DFT results

Mg2Ti3O8 (P6_3mc); HSE06, on the structure from r2SCAN; HSE06 electronic dielectric constant: 4.19
half-Heusler VCoSb; DFT (r2SCAN); cell volume per atom: 16.4 A^3/atom
A15 Nb3Sn (Pm-3n); DFT (r2SCAN); signed spin polarisation of the current (majority +, minority −): -27 %; smallest principal plasma frequency: 3.62 eV; maximum plasma frequency over all directions: 3.62 eV; resistivity scaling figure of merit ρ0 × λ: 10.8 10⁻¹⁶ Ω m²; ρ0λ along the optimal transport axis: 10.8 10⁻¹⁶ Ω m²; worst-axis ρλ product: 10.8 10⁻¹⁶ Ω m²
TlLaI (R-3m); HSE06+D3; calculated VBM–CBM gap: 0.46 eV
Pb7SnTe8 (Fm-3m); r2SCAN+rVV10; min. optical phonon freq.: 17 cm⁻¹; top of the phonon spectrum at Γ with the LO–TO correction applied: 120 cm⁻¹
ScSbTe (Pnma), (210) face; r2SCAN+rVV10; work function: 4.51 eV
RuNbO4 (Cmmm); DFT (r2SCAN); cell volume per atom: 11.3 A^3/atom
Mg2HgZnSe4 (I-42m); r2SCAN+rVV10; phononic thermal conductivity κph parallel to the crystallographic a axis at room temperature from the BTE at the r2SCAN level: 2.49 W m⁻¹ K⁻¹; phonon thermal conductivity along b at room temperature from r²SCAN Boltzmann transport calculations: 2.49 W m⁻¹ K⁻¹; r2SCAN BTE lattice thermal conductivity along c at room temperature: 2.04 W m⁻¹ K⁻¹; κ-weighted median phonon MFP (r2SCAN, BTE, 300 K): 30.8 nm; isotopically pure average lattice thermal conductivity at room temperature (r2SCAN, BTE): 2.39 W m⁻¹ K⁻¹; 4-phonon to total scattering rate ratio for heat-carrying modes (phonon BTE, r2SCAN, 300 K): 25.9 %
CuMnGaS3 (I-42d); DFT (r2SCAN); bulk modulus B0: 76 GPa
Ca5Al2 (Ibam); DFT (r2SCAN); cell volume per atom: 32.0 A^3/atom
Cu2MgGeTe4 (I-42m); perturbation theory (r2SCAN); ε_inf specified in the AMSET settings: 12.4
rock-salt SrO (Fm-3m); r2SCAN, from the elastic constants; vL (polycrystal): 5.89 km/s; polycrystalline shear wave velocity vs: 3.46 km/s; Debye temperature (TD) derived from the elastic tensor: 442 K; vs lab value: longitudinal speed of sound = 5.674 km/s (rock salt, single crystal, 300 K, Hill average from single-crystal constants, ultrasonic pulse), transverse speed of sound = 3.43 km/s (rock salt, single crystal, 300 K, Hill average from single-crystal constants, ultrasonic pulse), Debye temperature = 446 K (rock salt, calorimetric, from very high temperature heat capacity)
Zn2Ti3O8 (P6_3mc), (11-22) face; r2SCAN+U; surface formation energy: 1.20 J/m2
TlCu2TaS4 (Ama2); DFT (r2SCAN); formation energy: -0.76 eV per atom
Cu2MoO5 (C2/m); r2SCANh; calculated lowest direct bandgap: 2.47 eV; calculated E_gap with SO coupling: 2.38 eV; calculated density: 4.73 g/cm³; ΔE vs. competing phases: 25 meV/atom
Pd2InSe3 (P-3m1); DFT (r2SCAN); electrical resistivity of a square nanowire 8 nm wide at room temperature (r2SCAN, with any SOC correction): 82.4 micro-ohm cm; τ_Drude (300 K, r2SCAN, SOC-corrected where applicable): 8.6 fs; phonon-limited resistivity at 77 K from the Ziman formula (r2SCAN, including any spin-orbit correction): 12.06 micro-ohm cm; unscreened plasma frequency (r2SCAN, spin-orbit corrected where applicable): 3.04 eV; (1/ρ)(dρ/dT) of the phonon-limited resistivity at room temperature in r2SCAN with any SOC correction: 0.349 % per K; maximum-to-minimum directional resistivity ratio from r2SCAN with any spin-orbit coupling correction: 1.46
MgAg2Hg (I-4m2); DFT (r2SCAN); unscreened plasma frequency ωp from the r²SCAN functional: 8.05 eV; 300 K resistivity of 8-nm-wide square nanowires calculated with the r²SCAN functional: 16.7 micro-ohm cm; r2SCAN electron-phonon resistivity at 77 K in the Ziman approximation: 1.18 micro-ohm cm; Drude relaxation time at room temperature (r2SCAN): 13.4 fs; r2SCAN relative temperature coefficient of the electron-phonon resistivity, d(ln ρ)/dT, at room temperature: 0.345 % per K; electrical resistivity anisotropy ratio (max/min): 1.07
Zn3CoFe8O16 (R3m); r2SCAN+U; bulk modulus B0: 185 GPa
Ti5CuGa3 (P6_3/mcm), (0001) face; DFT (r2SCAN); surface formation energy: 1.86 J/m2
HfNi2Al5 (I4/mmm), (116) surface, no spin; r2SCAN+rVV10; surface formation energy: 2.05 J/m2
AlSiP (R3m); strained cells' levels (r2SCAN, without spin-orbit coupling); CBM deformation potential E_def: 4.7 eV
V8O (I4/mmm), temperature: 300; DFT (r2SCAN); 4-phonon to total scattering rate ratio for heat-carrying modes (phonon BTE, r2SCAN, 300 K): 8.1 %; κ-weighted median phonon MFP (r2SCAN, BTE, 300 K): 68.9 nm
SrAlGeF (P3m1); G₀W₀@r2SCAN (with r2SCAN's spin-orbit coupling added); smallest direct bandgap in single-shot GW (G₀W₀) with spin–orbit effects: 2.24 eV; calculated ΔEg (direct minus fundamental, SOC-corrected G0W0): 0.81 eV
MgCrTi(PO4)3 (R3c); r2SCAN+U (remark: the magnetic order is undecided); largest atomic magnetic moment: 2.38 μB; μ0M: 0.16 T; ferromagnetic stabilization energy relative to the lowest competing magnetic order: 0.0 meV per magnetic atom